Calculated properties

RPBE//r²SCAN+rVV10 gives initially bare tetragonal SrTiO3(001), TiO2-ended, after replacing 5.0 O per nm² by S (1.21 nm² cell) (remark: a rebuilt layer, which a real surface needn't reach) an E_vac(modified) − E_vac(unmodified), each relative to the potential deep in the slab of 0.88 eV.